First-principles data

GaInB2N4 in I-42m, neutral boron-site vacancy, 32-atom cell
functional: DFT (r2SCAN)
average outward displacement of the defect's nearest neighbors: 0.414 Å
largest displacement magnitude among host-lattice atoms: 0.414 Å

ZnAu4LaMg2 in R-3m, (10-10)-oriented surface, 3.9 Å film
functional: r2SCAN+D3(BJ)
calculated electronic band gap: 0.00 eV

Ga3IrMg3Ge2 in P-62m
functional: DFT (PBEsol)
ΔE_f: -0.33 eV per atom

mullite-type Al4Bi2O9, cadmium at the aluminum position (6-fold site), 1 in 8
functional: r2SCAN0
remark: doubtful
calculated largest energy gap near the Fermi level: 3.700 eV
total spin moment per cell: 0.000 Bohr magnetons
largest local magnetic moment (spin contribution): 0.000 Bohr magnetons

Ta3Zn2N in P4132, Nb substituting for Ta, 1 in 12
functional: OFR2
calculated E_LUMO − E_HOMO: 0.000 eV

GaInHf8C4Te2 in Imm2
functional: DFT (PBEsol)
ΔE_f: -0.84 eV per atom

Ti3AsN in Cmcm, neutral arsenic-site vacancy, 30-atom cell, from the pure elements
functional: OFR2
remark: doubtful: it includes the strain energy of another functional's geometry
E_form: 3.59 eV

Hf2AgLiSc2Se8 in Imm2
functional: DFT (PBEsol)
V/N: 24.0 Å^3/atom

VCsCl6 in F-43m, (110)-oriented surface, 7.1 Å film
functional: hybrid DFT (HSE06)
surface energy σ: 0.03 J m-2

Ni3Fe2Mn in P4/nmm, (101)-oriented surface, 9.9 Å film
functional: DFT (PBEsol)
workfunction: 4.41 eV

wurtz-stannite ZnCu2SiS4, iodine at the sulfur position (site 2 of 3), 1 in 16
functional: SevenNet-0+D3(BJ) (machine-learned potential)
ΔE_sub: 1.14 eV

KHSe3 in P-1, (100)-oriented surface, 18.9 Å film
functional: HISS
valence band maximum below the vacuum level: 5.58 eV

PbSn3ZnNi2 in Cm
functional: PBEsol+DMFT
highest long-lived on-site d-electron moment in the paramagnetic (PM) phase: 0.048 Bohr magnetons
maximum short-time (τ = 0) d-shell moment: 0.948 Bohr magnetons
quasiparticle mass enhancement factor m*/m_b: 1.110

rhombohedral Bi, aluminum at a substitutional site, 1 in 32
functional: DFT (r2SCAN)
remark: doubtful
average DOS within approximately ±0.4 eV of the Fermi level: 0.220 states/eV per atom

B2S2O9 in C2, freestanding sheet, 2 layers
functional: DFT (LDA)
valence band maximum below the vacuum level: 9.29 eV

μ-phase Ni6Ta7, tungsten at the tantalum position (15-fold site), 1 in 28
functional: DFT (r2SCAN)
unit-cell parameter a: 4.889 Å
c-axis lattice parameter: 26.77 Å
average nearest-neighbor distance at the 15-coordinate dopant site: 2.904 Å
volume change per atom: -0.294 %

BaLi2GeO4 in I-42m, (100)-oriented surface, 10.8 Å film
functional: r2SCAN+D3(BJ)-ATM
remark: doubtful: it includes the strain energy of another functional's geometry
surface energy σ: 0.99 J m-2

AgEuP in P63/mmc, neutral europium-site vacancy, 24-atom cell, from the pure elements
functional: DFT (r2SCAN)
E_form: 3.09 eV

spinel Mg2GeO4, copper at the germanium position, 12.5% Cu
functional: HISS
calculated largest energy gap near the Fermi level: 3.815 eV
calculated E_LUMO − E_HOMO: 2.695 eV
total spin moment per cell: 3 Bohr magnetons
largest local magnetic moment (spin contribution): 1.155 Bohr magnetons
experiment: Mg2GeO4 (spinel, Fd-3m): optical gap = 5.1 eV (film, spectroscopic ellipsometry)

Ca2Sr3Sb3 in P63/mcm, neutral antimony-site vacancy, 32-atom cell, from the pure elements
functional: MACE-MPA-0 (machine-learned potential)
E_form: 3.24 eV

ZnCuIrSr in R3m, (11-20)-oriented surface, 10.7 Å film
functional: mBEEF
calculated electronic band gap: 0.00 eV

Al8Cu2Pt2CaSr3 in Cm
functional: hybrid DFT (HSE06)
average DOS within approximately ±0.4 eV of the Fermi level: 0.355 states/eV per atom
mixing energy relative to Sr2PtCuAl4 and Ca2PtCuAl4 in the Amm2 structure: 5.482 meV per atom

MgRa2F6 in I4/mmm, (100)-oriented surface, 4.1 Å film
functional: SOGGA
remark: doubtful: it includes the strain energy of another functional's geometry
surface energy σ: 0.38 J m-2

Zn2HgBeS4 in R3m
functional: DFT (PBEsol)
remark: doubtful
direction-averaged optical dielectric constant: 6.838
directionally averaged long-wavelength refractive index: 2.615